formula	case	theory	electronic DOS in a window of about ±0.4 eV centered on the Fermi energy [states/eV per atom]
Ta3AlC2 MAX phase	P replacing C (PC), substituted fraction x = 1/16	GGA-PBEsol	0.240